HSE06@PBE gives Sn2CdZnO4 in Pm a calculated smallest direct gap of 1.609 eV. DFT-PBE predicts that TiWO5 in Cc, #9 has a calculated smallest direct gap of 2.189 eV.